revPBE gives the (100) surface of MgGeO3 [C2/m] (6.2 Å film) (remark: doubtful: it includes the strain energy of another functional's geometry) a surface energy per unit area of 0.09 J/m2.

DFT (PBE) gives the (110) surface of CuAl [P4/mmm] (4.1 Å film) a surface energy per unit area of 1.14 J/m2.

DFT (PBE) gives the ordered Si<sub>1.5</sub>Ge<sub>0.5</sub>C (100) surface [I-4m2] (8.1 Å thick) (remark: doubtful: it includes the strain energy of another functional's geometry) a surface energy per unit area of 1.15 J/m2.

r²SCAN+D4 predicts that the ordered Zn<sub>0.5</sub>Cd<sub>0.5</sub>O (110) surface [P4/mmm] (9.0 Å thick) has a surface energy per unit area of 0.74 J/m2.

PW91 gives the (001) surface of SeS [P4/mmm] (8.2 Å film) (remark: doubtful: it includes the strain energy of another functional's geometry) a surface energy per unit area of 0.04 J/m2.

BLYP+U gives the CuO (101) surface [P4<sub>2</sub>/mmc] (7.6 Å thick) (remark: doubtful: it includes the strain energy of another functional's geometry) a surface energy per unit area of 0.41 J/m2.

r2SCAN meta-GGA gives the (100) surface of IrGa3 [P42/mnm] (13.0 Å film) (remark: doubtful: it includes the strain energy of another functional's geometry) a surface energy per unit area of 1.53 J/m2.

PET-OMat-S (machine-learned potential) gives the L10 PtFe (110) surface (7.6 Å thick) a surface energy per unit area of 2.22 J/m2.

DFT (PBEsol) predicts that the MoWTaP<sub>3</sub> (11-20) surface [P3m1] (9.7 Å thick) has a surface energy per unit area of 2.70 J/m2.

DFT (PBE) predicts that the AlInO<sub>3</sub> (11-20) surface [R3m] (11.5 Å thick) has a surface energy per unit area of 1.13 J/m2.

DFT (PBE) predicts that the L10 PdPt (101) surface (13.5 Å thick) (remark: doubtful: it includes the strain energy of another functional's geometry) has a surface energy per unit area of 1.35 J/m2.

DFT (PBEsol) gives the rock-salt SrO (001) surface (10.4 Å thick) (remark: doubtful: it includes the strain energy of another functional's geometry) a surface energy per unit area of 0.60 J/m2.